Calculations on pyrite-type RhSe₂ with rVV10 yield a magnetic moment of 0.00 μB/atom.
With B3LYP, we obtain for C15 LaRu₂ in Fd3̄m, no. 227 a magnetic moment of 0.08 μB/atom.